Computed values

crystal	space group	theory	result
MgZn7Se8	F-43m	r²SCAN shifted to the HSE06 gap	optical absorption coefficient for vertical transitions at a wavelength of 589 nm 0.00 per μm; theoretical maximum power conversion efficiency of a 0.5 μm thick solar cell from direct absorption 11.8 %
monoclinic Na2CaCoF6	#14	r²SCAN+U	electric field gradient (EFG) Vzz at sodium nuclei -0.90 ×10²¹ V/m²; EFG asymmetry parameter η at the Na site 0.65; magnitude of the Na quadrupole coupling constant 2.26 MHz; highest-frequency Na NQR line 1.21 MHz; electric field gradient (EFG) Vzz at calcium nuclei 1.25 ×10²¹ V/m²; EFG asymmetry parameter η at the Ca site 0.21
triclinic C28H30N4NiO8	#2	r²SCAN+rVV10	first-neighbor distance r(N–Ni) 2.06 Å
monoclinic Sc2Rh3O8	#12	r²SCAN	volume magnetization μ0M 0.078 T; spin polarization at the Fermi level -77 %